* an isolated pair of neutral Li and Pd atoms, lowest electronic state found, spin-unrestricted: scalar-relativistic r2SCAN expectation value of the S² operator with the atoms 0.8 Å apart 0.75, expectation value of the S² operator with the atoms 0.9 Å apart 0.75, expectation value of the S² operator with the atoms 1 Å apart 0.75, expectation value of the S² operator with the atoms 1.1 Å apart 0.75, expectation value of the S² operator with the atoms 1.2 Å apart 0.75, expectation value of the S² operator with the atoms 1.3 Å apart 0.75
* pair of neutral N and Os atoms in vacuum, lowest-lying state found, unrestricted orbitals: scalar-relativistic r2SCAN expectation value of the S² operator with the atoms 1.1 Å apart 0.75, expectation value of the S² operator with the atoms 1.2 Å apart 0.75, expectation value of the S² operator with the atoms 1.3 Å apart 0.76, expectation value of the S² operator with the atoms 1.4 Å apart 0.76, expectation value of the S² operator with the atoms 1.5 Å apart 0.77